First-principles data

r2SCAN meta-GGA gives DyZnAl in P6₃/mmc, no. 194 a plasma frequency ω_p of 4.26 eV, a root mean square (RMS) electron velocity on the Fermi surface of 4.72 ×10⁵ m/s, a product of resistivity and mean free path of 14.9 ×10⁻¹⁶ Ω m², a smallest intraband plasma frequency of 3.44 eV, a maximum Drude plasma frequency of 4.62 eV and a product of bulk resistivity and mean free path (ρ_0λ) along the optimal axis of 13.8 ×10⁻¹⁶ Ω m².

r2SCAN+rVV10 predicts that RbTl₃Ce₂S₆ in C2/m, no. 12 has a calculated energy gap of 0.49 eV.